zinc monoxide, Na_{Zn}-In_{Zn} pair, charge 0, Cs symmetry, local vibrational mode: the only one, in a phonon gap by r²SCAN => angle of the motion from the c axis (for the defect's Na) 74 degrees